Computed values

Q: What does PBE0-D3(BJ) give for the gas-phase reaction HfH4 → HfH3 + H?
A: The Hf-H distance to the leaving ligand in the reactant is 1.832 Å, the total Wiberg-Mayer bond order to the leaving ligand is 0.89, the relaxed force constant of the bond that breaks is 176 N/m, the Bader charge on the leaving ligand in the reactant is -0.57 e and the electronic dissociation energy to unrelaxed fragments is 341 kJ/mol.

Q: What does PBE0-D3(BJ) give for the gas-phase reaction Hf(MeCp)H3 → Hf(MeCp)H2 + H?
A: The Hf-H distance to the leaving ligand in the reactant is 1.852 Å, the total Wiberg-Mayer bond order to the leaving ligand is 0.83, the relaxed force constant of the bond that breaks is 161 N/m, the Bader charge on the leaving ligand in the reactant is -0.58 e and the electronic dissociation energy to unrelaxed fragments is 344 kJ/mol.